Simulation summary

Formula & Symmetry & Case & Functional & Remark & Result \\
\hline
SnGe & Pmma & +2.25% shear, axes [100] and [010] & PBE+D3 & doubtful & density of states N(E) averaged over approximately E$_F$ ± 0.2 eV 0.107 states/eV per atom \\
MgIr$_2$Sn & Fm$\bar{3}$m & - & PBEsol & doubtful: it includes the strain energy of another functional's geometry & formation energy -0.31 eV per atom \\
HfMoN2 & P-3m1 & - & PET-OMAD-S (machine-learned potential) & - & C44 183.8 GPa; Poisson's ratio ν$_H$ in the Hill approximation 0.271; longitudinal sound velocity v$_l$ (polycrystalline) 6.457 km/s; S-wave velocity of the polycrystalline material 3.618 km/s; elastic-constant Debye temperature T$_D$ 543.7 K \\
SrSe$_2$ & I4/mcm & fixed SrS$_2$ cell & HSE06@PBE & - & calculated band gap 1.20 eV \\
SiWO$_5$ & I4mm & P = 3 GPa & r²SCAN & - & calculated smallest direct gap 2.154 eV \\
SrVBi2 & I4/mmm & -1% biaxial strain in the (001) plane & revPBE & - & calculated band gap 0.00 eV \\
HfPd$_5$ & F$\bar{4}$3m & - & PW91 & - & density of states N(E) averaged over approximately E$_F$ ± 0.2 eV 0.709 states/eV per atom \\
NaAgO & I4/mmm & - & optB88-vdW & - & calculated smallest direct gap 1.395 eV \\